First-principles data

- single NO molecule on a suspended graphene membrane with a nanopore left by one missing six-membered ring and 6 nitrogen atoms replacing the rim carbons: rev-vdW-DF2 on r²SCAN+rVV10 geometries (remark: r2SCAN+rVV10 missed its lab check on the few such cases measured; may not be converged) physisorption energy (negative if bound) -0.500 eV
- atomic Cl on the Al-terminated γ-TiAl(110) surface, indices of the four-atom cell, 1.5 Cl atoms/nm², most stable site: r²SCAN+rVV10 on rescaled rev-vdW-DF2 geometries (remark: the same calculation in rev-vdW-DF2 missed its lab check on pure metals; the slab may have a lower magnetic state) reaction energy of HCl(g) → Cl* + ½ H2(g), negative if exothermic -1.38 eV
- atomic S on the Si-terminated hexagonal MoSi2(10-11) surface, most favorable site, 1.4 S atoms nm⁻²: rev-vdW-DF2 (remark: this method missed its lab check on pure metals) reaction energy for H2S(g) → S(ads) + H2(g) (negative if exothermic) -1.62 eV
- one N2 molecule on free-standing monolayer h-BN with a four-atom hole (one N and its three neighbours) whose 6 rim atoms each carry one H: rev-vdW-DF2 on r²SCAN+rVV10 geometries (remark: r2SCAN+rVV10 missed its lab check on the few such cases measured) physisorption energy (negative if bound) -0.152 eV